1. Nb3Mn5Al2 in I4/m, u: 8.0, double counting: fixed, bands: r2scan, kelvin: 600: r2SCAN+DMFT at 600 K with U = 8 eV and a fixed double counting, paramagnetic band gap of the paramagnetic state from DMFT 0.0 eV, largest long-time local moment (z component, paramagnetic DMFT) 1.13 μB, maximum instantaneous local moment along a single axis (DMFT) 2.25 μB
2. manganese iron nitride (MnFe$_{3}$N$_{4}$) in I$\bar{4}$2m, #121, double counting: following, bands: r2scan, kelvin: 600: r2SCAN+DMFT at 600 K, paramagnetic band gap of the paramagnetic state from DMFT 0.0 eV
3. niobium chromium carbide (NbCrC$_{2}$) in R$\bar{3}$m, #166, double counting: fixed, bands: pbesol, kelvin: 600: PBEsol+DMFT at 600 K with a fixed double counting, paramagnetic band gap of the paramagnetic state from DMFT 0.0 eV, effective mass enhancement from dynamical mean-field theory 3.30, Sommerfeld coefficient γ per formula unit from DMFT 28.4 mJ/(mol K²), largest long-time local moment (z component, paramagnetic DMFT) 1.40 μB, maximum instantaneous local moment along a single axis (DMFT) 2.34 μB
4. hafnium vanadium oxide (Hf$_{4}$VO$_{8}$) in Pmmn, #59, double counting: following, bands: pbesol, kelvin: 600: PBEsol+DMFT at 600 K, paramagnetic band gap of the paramagnetic state from DMFT 0.0 eV, effective mass enhancement from dynamical mean-field theory 1.95, Sommerfeld coefficient γ per formula unit from DMFT 16.0 mJ/(mol K²), largest long-time local moment (z component, paramagnetic DMFT) 0.96 μB, maximum instantaneous local moment along a single axis (DMFT) 2.17 μB
5. chromium aluminum carbide (CrAl$_{3}$C$_{3}$) in R3m, #160, j: 0.35, double counting: fixed, bands: r2scan, kelvin: 600: r2SCAN+DMFT at 600 K with J = 0.35 eV and a fixed double counting, paramagnetic band gap of the paramagnetic state from DMFT 0.0 eV, largest long-time local moment (z component, paramagnetic DMFT) 0.92 μB, maximum instantaneous local moment along a single axis (DMFT) 1.90 μB
6. Ti4Ta7Mn in P42/mmc: r2SCAN+DMFT at 600 K with a fixed double counting, paramagnetic band gap of the paramagnetic state from DMFT 0.0 eV, equal-time local moment from DMFT 2.69 μB
7. VPd$_{2}$Cu intermetallic in I4/mmm, #139, double counting: fixed, bands: pbesol, kelvin: 600: PBEsol+DMFT at 600 K with a fixed double counting, paramagnetic band gap of the paramagnetic state from DMFT 0.0 eV, effective mass enhancement from dynamical mean-field theory 2.22, Sommerfeld coefficient γ per formula unit from DMFT 24.0 mJ/(mol K²), largest long-time local moment (z component, paramagnetic DMFT) 1.44 μB, maximum instantaneous local moment along a single axis (DMFT) 2.35 μB
8. Mn3C in Pnma: PBEsol+DMFT at 600 K with a fixed double counting, paramagnetic band gap of the paramagnetic state from DMFT 0.0 eV, effective mass enhancement from dynamical mean-field theory 3.48, Sommerfeld coefficient γ per formula unit from DMFT 46.7 mJ/(mol K²), maximum instantaneous local moment along a single axis (DMFT) 2.69 μB, long-lived local magnetic moment (DMFT) 1.84 μB